First-principles data

orthorhombic CaAuAgSiGe (space group #20) by r2SCAN => mean distance from Si to its 5 nearest neighbours 2.509 Å
orthorhombic CaPdRuSiGe (space group #20) by r2SCAN => mean distance from Si to its 5 nearest neighbours 2.419 Å